chlorine-passivated (2×1) reconstruction of the silicon (001) surface, outside the reaction site, reaction Si2H6(g) → Si2H5* + H* (dissociative adsorption) at the two atoms of one dimer (bare Si and bare Si), 2.36 nm² cell; r2SCAN+rVV10; Si–Si distance for the bond formed in the reaction, in the product: 2.36 Å; bond distance of the new H-Si bond in the product state: 1.49 Å